Simulation summary

InAlSb2 (Pmc21); the study of doping limits (r2SCAN+rVV10, against HSE06's band edges); p-type doping limit above the valence-band top: -0.79 eV; n-type doping limit below the conduction-band bottom: -0.11 eV
orthorhombic Li<sub>3</sub>NbSe<sub>4</sub> (Pna2<sub>1</sub>); the study of doping limits (r2SCAN+rVV10, against HSE06's band edges); p-type doping limit above the valence-band top: 1.20 eV; n-type doping limit below the conduction-band bottom: 0.78 eV; lower doping limit: 0.78 eV
tetragonal ordered InSb<sub>0.25</sub>As<sub>0.25</sub>P<sub>0.5</sub> (I-4); the study of doping limits (r2SCAN+rVV10, against HSE06's band edges); p-type doping limit above the valence-band top: -0.50 eV; n-type doping limit below the conduction-band bottom: -0.96 eV
rhombohedral CdIn<sub>2</sub>Se<sub>3</sub>S (R-3m); the study of doping limits (r2SCAN+rVV10, against HSE06's band edges); p-type doping limit above the valence-band top: 0.78 eV; n-type doping limit below the conduction-band bottom: -0.66 eV